* Eu12Co6In in Im-3: PBE+U energy of formation 0.10 eV per atom
* HfGeSi2O8 in Cmm2: PBEsol energy of formation -2.65 eV per atom
* TiZrO4 in P-4m2: r2SCAN (remark: doubtful: it includes the strain energy of another functional's geometry) energy of formation -3.41 eV per atom [measured: TiZrO4 (Pbcn): formation enthalpy = -2024.1 kJ/mol (298 K)]
* IrCu in Cmmm: r2SCAN energy of formation 0.19 eV per atom